Computed values

| Compound | Symmetry | Case | Method | Remark | Result |
|---|---|---|---|---|---|
| CaAg2In | Fm-3m | at 4.5 GPa | r2SCAN meta-GGA | - | a-axis length 6.859 angstrom; D_calc 7.629 g cm⁻³; average nearest-neighbor distance 2.970 angstrom; shortest Ag–neighbor distance in the first coordination shell 2.970 angstrom; first-shell Ag bond distance (max.) 2.970 angstrom; volumetric change -6.048 % |
| CsYSeTe | No. 160 | - | PBE0 | - | calculated bandgap 2.78 eV |
| Li4Sr3SnGeN6 | Cm | - | DFT (PBEsol) | - | calculated minimum vertical band gap 1.923 eV |
| BaPbI | R-3m | - | r2SCAN+D3(BJ) | - | a-axis length 4.960 angstrom; lattice parameter c 37.04 angstrom; D_calc 5.952 g cm⁻³; average nearest-neighbor distance 3.317 angstrom; shortest Ba–neighbor distance in the first coordination shell 3.419 angstrom; first-shell Ba bond distance (max.) 3.534 angstrom |
| Ce3Ni2O6 | No. 139 | - | TM | doubtful | net magnetization 0.09 Bohr magnetons per atom |
| PtSe | No. 160 | +2% (0001) biaxial strain | r2SCAN meta-GGA | - | a-axis length 10.80 angstrom; lattice parameter c 3.500 angstrom; D_calc 11.60 g cm⁻³; average nearest-neighbor distance 2.521 angstrom; shortest Se–neighbor distance in the first coordination shell 2.521 angstrom; first-shell Se bond distance (max.) 2.659 angstrom |
| TaNiB4 | No. 65 | - | WC | doubtful: it includes the strain energy of another functional's geometry | ΔH_f -0.30 eV atom⁻¹ |
| Cs2HgGeSe4 | No. 82 | - | DFT (PBEsol) | - | atomic volume 33.5 A^3/atom |
| HfNiRhIn | F-43m | - | r2SCAN meta-GGA | - | atomic volume 16.0 A^3/atom |
| Mg2CdHgSe4 | Pm | - | DFT (PBEsol) | - | lowest optical phonon frequency at Γ (imaginary shown as negative) 20.85 cm⁻¹ |
| PdCu7 | No. 225 | - | MACE-MPA-0 (machine-learned potential) | - | ΔH_f -0.05 eV atom⁻¹ |
| Na2PbCdCl6 | No. 146 | - | SevenNet-l3i5 (machine-learned potential) | without LO-TO splitting | highest phonon wavenumber at q = 0 (without LO–TO splitting) 225 cm⁻¹ |